First-principles data

compound, case, theory, remark, change in work function on coating [eV]
bare Cu(100) surface, "ordered monolayer of the phosphonic acid C18H39O3P (R-PO(OH)2 → RPO3H* + ½ H2, R = octadecyl), 3.94 molecules per nm², 1 per cell", optB88-vdW on rev-vdW-DF2 geometries, this kind of calculation missed its lab check; such changes were mostly too negative; noisy by about 0.05 eV, -1.45